Calculations on Ge13K3Si4 (111) (Fd-3m, No. 227) with DFT-r2SCAN yield a work function of 3.7 eV.

Calculations on the (001) surface of YSn3 (Amm2) with DFT-r2SCAN (remark: on the first side of (001), N next to Sn and Y, H to Y) yield an energy of NH3's fragments side by side in r2SCAN of -0.28 eV.

Calculations on Cd3ZnO4 (cadmium zinc oxide) (R-3m, No. 166) with DFT-r2SCAN yield an electronic permittivity by r2SCAN of 5.61.

Calculations on CaScInTeSe6 (C2) with r²SCAN+rVV10 yield a shear modulus of 23 GPa and a Young's modulus of 57 GPa.